ZrCu2Zn in Fm-3m, (100) surface, ending in 2 Cu over ZrZn by DFT-r2SCAN => work function 4.5 eV
Tm3Os in Pnma, (001) surface plane, top layer Os, then Tm by DFT-r2SCAN => work function 3.3 eV
GaCr4S8 in F-43m, (100) surface plane, top layer 2 S, then Cr2S2 by DFT-r2SCAN => work function 5.7 eV
CsCl-type LaHg, (100) surface plane, top layer La, then Hg by DFT-r2SCAN => work function 3.0 eV
Zr6In2N in Fm-3m, (110) surface plane, top layer half a layer of Zr, then Zr2In2N by DFT-r2SCAN => work function 3.5 eV
Li2LaTa2O7 in I4/mmm, (101) surface, ending in half a plane of La over O by DFT-r2SCAN => work function 2.6 eV
CuInTiS4 in Imma, (110) surface, ending in InTiS4 over Cu by DFT-r2SCAN => work function 5.8 eV
Sc6MgIn in P4/mmm, (101) surface plane, top layer half a layer of ScMg, then 2 Sc by DFT-r2SCAN => work function 3.1 eV
SmCrGe3 in P63/mmc, (10-11) surface plane, top layer 2 Ge, then Cr by DFT-r2SCAN => work function 4.7 eV
AgCr2Te4 in Fd-3m, (110) surface, ending in AgCrTe2 over Te by r2SCAN+rVV10 => work function 5.3 eV
La2Y3Pd2 in C2/m, (100) surface, ending in Y over LaPd by DFT-r2SCAN => work function 3.1 eV
Ti2V2Ru in I4/mmm, (001) surface, ending in V over V by DFT-r2SCAN => work function 3.8 eV
HfRh4Zn2Si in P4/mmm, (100) surface plane, top layer Rh2ZnSi, then HfRh2Zn by DFT-r2SCAN => work function 4.8 eV
TiNiSi-type LaPdSn, (101) surface plane, top layer La, then LaPdSn by DFT-r2SCAN => work function 2.8 eV
Zr3Rh7Si4 in C2/m, (001) surface plane, top layer Si, then RhSi by DFT-r2SCAN => work function 4.9 eV
InTe2Se in P21/m, (10-1) surface, ending in Te (out of TeSe) over Se (out of TeSe) and Te by r2SCAN+rVV10 => work function 5.3 eV
Ba2Mg17 in R-3m, (01-12) surface plane, top layer half a layer of Mg, then Ba by DFT-r2SCAN => work function 3.2 eV
Ta5Si in Cmmm, (110) surface plane, top layer Ta, then Ta and Ta by DFT-r2SCAN => work function 4.0 eV
HfTe3 in P21/m, (10-1) surface plane, top layer Te, then 2 Te by r2SCAN+rVV10 => work function 4.7 eV
YRu2Zn20 in Fd-3m, (100) surface, ending in 2 Zn over YZn4 by DFT-r2SCAN => work function 3.7 eV
MnPd7P2 in I4/mmm, (101) surface, ending in Pd over P by DFT-r2SCAN => work function 4.8 eV
monoclinic BaBiO3 in C2/m, (20-1) surface plane, top layer half a layer of Bi, then O by DFT-r2SCAN => work function 3.1 eV
PrRh2Ge2 in I4/mmm, (101) surface plane, top layer half a layer of Pr, then Rh by DFT-r2SCAN => work function 3.3 eV
Y2IrAgC in P4/mmm, (110) surface, ending in half a plane of Y over IrAgC by DFT-r2SCAN => work function 2.8 eV